Simulation summary

diamond cubic Si (Fd-3m), interstitial Rh, charge +1, spin 1, about Td symmetry, nucleus: Si with 4 Si at 2.33 to 2.35 Å, 4.82 Å from the atom with the most spin, mean of 4 alike by PBEsol on HSE06 geometries (remark: not a gapped ground state in this method; the isotropic part lacks core polarization) → Si-29 contact hyperfine constant 1.72 MHz, ²⁹Si anisotropic HFCC A_aniso (A∥ = A_iso + 2A_aniso) 0.06 MHz
beta-Si3N4, pair made of a C dopant on a Si site and a Hf dopant on a Si site, charge -3, spin 1/2, about C1 symmetry, nucleus: Si with 4 N at 1.69 to 1.75 Å, 4.06 Å from the atom with the most spin by HSE (remark: the isotropic part lacks core polarization) → Si-29 contact hyperfine constant -20.9 MHz, ²⁹Si anisotropic HFCC A_aniso (A∥ = A_iso + 2A_aniso) -1.31 MHz
4H-SiC (P63mc), Si on C's site next to interstitial O, 4H polytype, charge +1, spin 1/2, on the quasi-cubic site of C, about C1 symmetry, nucleus: Si with 1 O at 1.65 Å and 3 C at 1.85 to 1.86 Å, 2.79 Å from the atom with the most spin by PBEsol on HSE06 geometries (remark: this charge is never the stable one; the isotropic part lacks core polarization) → Si-29 contact hyperfine constant -47.7 MHz, ²⁹Si anisotropic HFCC A_aniso (A∥ = A_iso + 2A_aniso) -5.97 MHz
zincblende SiGe, Ir dopant on a Si site, an ordered alloy, charge 0, spin 1/2, about C3v symmetry, nucleus: Si with 4 Ge at 2.40 Å, 7.93 Å from the atom with the most spin, mean of 3 alike by PBEsol on HSE06 geometries (remark: rough, as it's sensitive to the k-mesh; the isotropic part lacks core polarization) → Si-29 contact hyperfine constant -3.30 MHz, ²⁹Si anisotropic HFCC A_aniso (A∥ = A_iso + 2A_aniso) -1.24 MHz